## SiMe3(NHSiMe3) adsorbed on TiN(111), with a full layer of O in the places of the next N, non-dissociative adsorption, θ = 0.68 nm⁻²
r2SCAN+rVV10 results
remark: an idealized termination; a bond of the surface opens
shortest bond from adsorbate N to surface Ti: 2.14 Å
largest change in Si–N bond distance upon adsorption: 0.117 Å
largest change in Si–C bond distance upon adsorption: -0.018 Å
largest change in N–H bond distance upon adsorption: 0.016 Å